We ran r²SCAN on CuPd5Au6In4 [Fmmm] and found that its formation energy is -0.34 eV atom⁻¹. When Zr4AuIn3 [P4/mmm] is calculated with PET-OMAD-S (machine-learned potential), the formation energy is -0.43 eV atom⁻¹. We ran r2SCAN+SOC on hexagonal Ba₂Al [P-62m, #189] and found that its formation energy is -0.09 eV atom⁻¹. When hexagonal FeNi₂ [P-62m, #189] is calculated with LDA (remark: doubtful: it includes the strain energy of another functional's geometry), the formation energy is 0.01 eV atom⁻¹. We ran r²SCAN on orthorhombic ScNi₂Pt₃ [Cmmm, #65] and found that its formation energy is -0.55 eV atom⁻¹. When hexagonal Zr₃PdAu₂Zn₃ [P-62m, #189] is calculated with MACE-MPA-0 (machine-learned potential), the formation energy is -0.50 eV atom⁻¹. We ran HSE on tetragonal AgBiSTe [P4/nmm, #129] (remark: doubtful: it includes the strain energy of another functional's geometry) and found that its formation energy is -0.19 eV atom⁻¹. We ran GGA-PBEsol on monoclinic Ti₄Co₃NiSi₄ [Pm, #6] and found that its formation energy is -0.89 eV atom⁻¹. We ran GGA-PBEsol on cubic BeHg₃Te₄ [P-43m, #215] and found that its formation energy is -0.17 eV atom⁻¹. When Hf3TiN [Amm2] is calculated with GGA-PBEsol (remark: doubtful: it relaxed to a cell whose proportions differ from the given one's by over 8%), the formation energy is -0.77 eV atom⁻¹. We ran r²SCAN on a free-standing 2D crystal of rhombohedral Ag₂TcBr₆ [R-3, #148] (layer number N = 1) (remark: doubtful: it includes the strain energy of another functional's geometry) and found that its formation energy is -0.51 eV atom⁻¹. When triclinic Ag₄Hg₂Ge₂TeS₃Se₄ [P1, #1] is calculated with PET-OMat-S+D3(BJ) (machine-learned potential), the formation energy is -0.17 eV atom⁻¹. We ran GAM on Ag2SnS2Te [Cmc21] (remark: doubtful: it includes the strain energy of another functional's geometry) and found that its formation energy is -0.16 eV atom⁻¹. We ran GGA-PBEsol on orthorhombic MoRu₆Al₅ [Immm, #71] and found that its formation energy is -0.58 eV atom⁻¹. When tetragonal Ti₅IrGa₂ [I4/mmm, #139] is calculated with HSE (remark: doubtful: it includes the strain energy of another functional's geometry), the formation energy is -0.54 eV atom⁻¹. We ran HSE on PbSn5Te6 [C2/m] (remark: doubtful: it includes the strain energy of another functional's geometry) and found that its formation energy is -0.30 eV atom⁻¹.